formula  space group  theory  remark  theoretical band gap [eV]  lab value
triclinic Li2MgSc4Ge2Si6O24  P-1, no. 2  PBE0  -  7.10  -
rhombohedral SnSe  R3m, no. 160  DFT-HSE06  without spin-orbit coupling  0.19  SnSe (Pnma): band gap = 0.9 eV (indirect)